Computed values

Crystal	Space group	Theory	Result
barium gold silicide (BaAu₃Si₂)	C2/m	r2SCAN meta-GGA	average net Bader charge per Ba atom 1.40 e; average net Bader charge per Au atom -0.97 e; average net Bader charge per Si atom 0.76 e
Bi3TeO7	C2221	r2SCAN meta-GGA	average net Bader charge per Bi atom 1.96 e; average net Bader charge per Te atom 2.87 e; average net Bader charge per O atom -1.25 e